First-principles data

| Formula | Space group | Theory | Result |
|---|---|---|---|
| rhombohedral RbLaTl2I6 | R3, No. 146 | PBEsol | C13 8.64 GPa; C33 10.50 GPa; C44 3.47 GPa; ν_H 0.403; longitudinal acoustic velocity (polycrystalline average) 1.679 km s⁻¹; transverse acoustic velocity v_T in polycrystalline form 0.678 km s⁻¹ |
| rhombohedral HgBe3S3Se | R3m, No. 160 | PBEsol | C13 46.30 GPa; C33 187.8 GPa; C44 38.05 GPa; ν_H 0.274; longitudinal acoustic velocity (polycrystalline average) 5.263 km s⁻¹; transverse acoustic velocity v_T in polycrystalline form 2.936 km s⁻¹ |
| rhombohedral Li2NbAsO6 | R-3, No. 148 | PBEsol | C13 101.8 GPa; C33 317.8 GPa; C44 135.8 GPa; ν_H 0.202; longitudinal acoustic velocity (polycrystalline average) 8.217 km s⁻¹; transverse acoustic velocity v_T in polycrystalline form 5.024 km s⁻¹ |
| rhombohedral LaPdGaSn | R3m, No. 160 | PBEsol | C13 57.29 GPa; C33 95.38 GPa; C44 50.09 GPa; free-carrier plasma energy averaged over all directions 4.071 eV; bare in-plane plasma frequency ω_p,ab 4.335 eV; ω_p ∥ c 3.485 eV |